Calculated properties

Crystal	Space group	Functional	Remark	net magnetic moment μ [μB/atom]
monoclinic Mo3NaTe9	Cm	r2SCAN+rVV10	-	0.00
rhombohedral La2PI	R-3m	DFT-r2SCAN	-	0.00
triclinic In4Te4SeS	P1	r2SCAN+rVV10	-	0.00
hexagonal Ni2SrGe	P6_3/mmc	DFT-r2SCAN	-	0.00
monoclinic CsSbSe2	Cm	DFT-r2SCAN	-	0.00
cubic Os2TaTb	Fm-3m	DFT-r2SCAN	4f moments left out	0.00
cubic iridium diselenide	Pa-3	DFT-r2SCAN	-	0.00
orthorhombic Si2AsH	Pnma	r2SCAN+D4	-	0.00
monoclinic AlCaLiN2	P2_1/c	r2SCAN+rVV10	-	0.00
monoclinic Ti2Tl2O5	C2/m	DFT-r2SCAN	-	0.00
rhombohedral BiSbTe3	R3m	HSE06+D3	-	0.00
tetragonal Ga5Pd	I4/mcm	r2SCAN+rVV10	-	0.00
monoclinic V2BeO6	C2/c	r2SCAN+rVV10	-	0.00
rhombohedral CoRe3Hf2	R-3m	DFT-r2SCAN	-	0.33
rhombohedral HgCu2Bi2S5	R3m	r2SCAN+rVV10	-	0.00
CaCd3	Pm-3m	DFT-PBE	-	0.00
monoclinic CdSb2S3Br2	C2/m	r2SCAN+D4	-	0.00
triclinic Pb4SnC5O15	P1	DFT-r2SCAN	-	0.00
tetragonal AuCs4Cl3	P4/mmm	r2SCAN+rVV10	-	0.00
orthorhombic KLuMgCN2F4	Pnma	DFT-r2SCAN	-	0.00
hexagonal dimolybdenum carbide	P6_3/mmc	DFT-r2SCAN	-	0.00
MgGa2Br8	P-3m1	r2SCAN+rVV10	-	0.00
triclinic Ge4HBr3·2H2O	P1	r2SCAN+rVV10	-	0.00
orthorhombic IrLuB2	Pnma	DFT-r2SCAN	-	0.00